r²SCAN predicts that SrSiO3 [Pm-3m] has an energy of the next band above the CBM at the same k-point, relative to the CBM of 2.65 eV, a minimum energy spacing between the highest and second-highest valence bands near the band edge of 0.00 eV, an effective hole mass m_h* along the direction of smallest mass of 1.58 m0, a hole effective mass in the heaviest direction of 1.58 m0, an abs(E_v↑ − E_v↓) of 0.00 eV and a VB1–VB2 splitting at the VBM of 0.00 eV.